amorphous form of InGaZnO₄, O atom (bonded to 1 In, 1 Ga and 1 Zn; 3.60 Å from the defect) at an O vacancy (charge +2; the missing O was bonded to 1 In, 1 Ga and 1 Zn; nearest metals Ga at 2.1 Å, Zn at 2.1 Å, In at 2.5 Å, Ga at 3.0 Å and Zn at 3.4 Å) | r2SCAN (remark: not checked against measurements; a learned potential made the glass; without the cell's charged background, about 0.2 eV higher per unit of positive charge; with the core hole its sign may differ) | O 1s binding energy shift in the initial-state approximation, relative to the O mean in the pristine film: -0.23 eV | initial-state O 1s core-level shift (CLS) from the same atom's binding energy in the pristine structure: 0.04 eV
amorphous In-Ga-Zn oxide (In:Ga:Zn = 1:3:2), O atom (bonded to 1 In, 1 Ga and 2 Zn; 3.53 Å from the defect) at interstitial H (charge +1; as a hydroxyl; nearest metals Ga at 2.4 Å, Zn at 2.5 Å, Zn at 2.8 Å, Zn at 2.9 Å and Zn at 2.9 Å) | r2SCAN (remark: not checked against measurements; a learned potential made the glass; without the cell's charged background, about 0.2 eV higher per unit of positive charge; with the core hole its sign may differ) | O 1s binding energy shift in the initial-state approximation, relative to the O mean in the pristine film: -0.27 eV | initial-state O 1s core-level shift (CLS) from the same atom's binding energy in the pristine structure: 0.03 eV
amorphous indium-zinc oxide (1:3 In:Zn), O atom (bonded to 2 In and 2 Zn; 3.64 Å from the defect) at an O vacancy (charge 0; the missing O was bonded to 1 In and 3 Zn; nearest metals Zn at 1.7 Å, In at 1.9 Å, Zn at 1.9 Å, Zn at 2.2 Å and Zn at 3.0 Å) | r2SCAN (remark: not checked against measurements; a learned potential made the glass; it may ionize in a larger cell; with the core hole its sign may differ) | O 1s binding energy shift in the initial-state approximation, relative to the O mean in the pristine film: -0.01 eV | initial-state O 1s core-level shift (CLS) from the same atom's binding energy in the pristine structure: -0.19 eV
amorphous oxide with a metal composition of In:Ga:Zn = 1:4:1, O atom (bonded to 4 Ga; 2.78 Å from the defect) at an O vacancy (charge 0; the missing O was bonded to 3 Ga; nearest metals Ga at 1.6 Å, Ga at 1.7 Å, Ga at 2.4 Å, Ga at 2.8 Å and Ga at 3.2 Å) | r2SCAN (remark: not checked against measurements; a learned potential made the glass; with the core hole its sign may differ) | O 1s binding energy shift in the initial-state approximation, relative to the O mean in the pristine film: 0.58 eV | initial-state O 1s core-level shift (CLS) from the same atom's binding energy in the pristine structure: 0.17 eV
amorphous oxide with a metal composition of In:Ga:Zn = 1:1:4, O atom (bonded to 1 Ga and 3 Zn; 3.52 Å from the defect) at interstitial H (charge +1; as a hydroxyl; nearest metals Zn at 2.5 Å, Zn at 2.5 Å, In at 2.6 Å, Zn at 2.7 Å and In at 2.7 Å) | r2SCAN (remark: not checked against measurements; a learned potential made the glass; includes a lasting rearrangement of the glass; without the cell's charged background, about 0.2 eV higher per unit of positive charge; with the core hole its sign may differ) | O 1s binding energy shift in the initial-state approximation, relative to the O mean in the pristine film: -0.03 eV | initial-state O 1s core-level shift (CLS) from the same atom's binding energy in the pristine structure: -0.04 eV
amorphous oxide with a metal composition of In:Ga:Zn = 4:2:3, O atom (bonded to 2 In and 2 Zn; 3.82 Å from the defect) at interstitial H (charge +1; as a hydroxyl; nearest metals Zn at 2.4 Å, Zn at 2.5 Å, Ga at 2.6 Å, In at 2.7 Å and In at 2.8 Å) | r2SCAN (remark: not checked against measurements; a learned potential made the glass; without the cell's charged background, about 0.2 eV higher per unit of positive charge; with the core hole its sign may differ) | O 1s binding energy shift in the initial-state approximation, relative to the O mean in the pristine film: 0.31 eV | initial-state O 1s core-level shift (CLS) from the same atom's binding energy in the pristine structure: 0.08 eV
amorphous oxide with a metal composition of In:Ga:Zn = 3:1:2, O atom (bonded to 3 In and 1 Zn; to 2 In and 1 Zn without the defect; 2.83 Å from the defect) at interstitial H (charge +1; as a hydroxyl; nearest metals Zn at 2.2 Å, Ga at 2.5 Å, Ga at 2.8 Å, Zn at 2.8 Å and In at 3.0 Å) | r2SCAN (remark: not checked against measurements; a learned potential made the glass; without the cell's charged background, about 0.2 eV higher per unit of positive charge; with the core hole its sign may differ) | O 1s binding energy shift in the initial-state approximation, relative to the O mean in the pristine film: 0.55 eV | initial-state O 1s core-level shift (CLS) from the same atom's binding energy in the pristine structure: 0.83 eV
amorphous Ga2O3, O atom (bonded to 3 Ga; 3.73 Å from the defect) at interstitial H (charge -1; as a hydroxyl; nearest metals Ga at 2.6 Å, Ga at 2.6 Å, Ga at 2.8 Å, Ga at 2.9 Å and Ga at 3.1 Å) | r2SCAN (remark: not checked against measurements; a learned potential made the glass; metals trap two of the electrons, and in HSE06 such forms are almost never as stable as charge +1; includes a lasting rearrangement of the glass; without the cell's charged background, about 0.2 eV higher per unit of positive charge; with the core hole its sign may differ) | O 1s binding energy shift in the initial-state approximation, relative to the O mean in the pristine film: 0.33 eV | initial-state O 1s core-level shift (CLS) from the same atom's binding energy in the pristine structure: 0.10 eV
amorphous oxide with a metal composition of In:Ga:Zn = 2:3:1, O atom (bonded to 3 In and 1 Ga; 3.78 Å from the defect) at interstitial H (charge -1; as H on metal; nearest metals In at 1.8 Å, In at 2.1 Å, Ga at 2.9 Å, In at 3.0 Å and Ga at 3.4 Å) | r2SCAN (remark: not checked against measurements; a learned potential made the glass; usually not the lowest form at this charge; without the cell's charged background, about 0.2 eV higher per unit of positive charge; with the core hole its sign may differ) | O 1s binding energy shift in the initial-state approximation, relative to the O mean in the pristine film: 0.33 eV | initial-state O 1s core-level shift (CLS) from the same atom's binding energy in the pristine structure: -0.24 eV
amorphous oxide with a metal composition of In:Ga:Zn = 2:2:1, O atom (bonded to 1 In, 1 Ga and 2 Zn; 3.77 Å from the defect) at interstitial H (charge +1; as a hydroxyl; nearest metals Zn at 2.4 Å, Zn at 2.6 Å, In at 2.7 Å, In at 2.7 Å and In at 2.8 Å) | r2SCAN (remark: not checked against measurements; a learned potential made the glass; without the cell's charged background, about 0.2 eV higher per unit of positive charge; with the core hole its sign may differ) | O 1s binding energy shift in the initial-state approximation, relative to the O mean in the pristine film: -0.04 eV | initial-state O 1s core-level shift (CLS) from the same atom's binding energy in the pristine structure: 0.20 eV